First-principles data

Q: What does vdW-DF-cx give for tetragonal CaRu₂SiGe (I4mm)?
A: The heat of formation is -0.59 eV atom⁻¹.

Q: What does DFT-r2SCAN give for AlB2P2As (I-4m2) (remark: without LO-TO splitting)?
A: The maximum zone-center phonon frequency (no LO-TO splitting) is 703 1/cm.

Task: estimate the PET-OMat-S (machine-learned potential) result for orthorhombic Sc₂Se₃ (scandium(III) selenide) (Immm).
Answer: heat of formation -1.68 eV atom⁻¹

Q: What does DFT-r2SCAN give for monoclinic Ag₂SiO₃ (silver metasilicate) (P2₁/c)?
A: The direction-averaged hole mass mh (harmonic mean) is 1.836 m0, the Hill-averaged shear modulus GH is 14.40 GPa, the polycrystalline Young's modulus (Hill) is 39.44 GPa, the VRH Poisson's ratio is 0.370 and the polycrystalline longitudinal elastic wave velocity vl is 3.478 km s⁻¹.